Q: What does HSE06 ΔSCF on r2SCAN+rVV10 geometries give for a C atom (in C2H4O2; bonded to 3 H and C) of reacted acetic acid (turned into C3H7O2 (with CH3 from the slab, on Si)) on amorphous SiO2 with 2.1 OSiMe3 and 2.1 OH per nm² (adsorption density 0.69 nm⁻²) (remark: its lab check passed, but had no case like this; one small patch, and a learned potential made the glass; the surface is metastable, as it has a lower form; other products may be lower)?
A: The C 1s XPS peak position on a binding-energy scale zeroed at the adsorbate-free surface's vacuum level and calibrated with one measured line is 289.71 eV.